First-principles data

Compound; System; Method; Remark; Relaxation volume in charge state 0 [Å3]; Formation energy sensitivity to equibiaxial tensile strain in the (001) plane for the defect with charge 0, ∂E_form/∂ε [meV/%]; Lowest slope of formation energy vs. tensile strain among defect orientations, uniaxial stress along [100], charge 0 [meV/%]; Rate of change of the formation energy with uniaxial-stress tensile strain along [100], q = 0, highest value over orientations [meV/%]
4H-carborundum; hydrogen interstitial defect adjacent to beryllium on the silicon site, energetically preferred configuration in each charge state; HSE06; not checked against measurements; 3.0; 15; -32; 25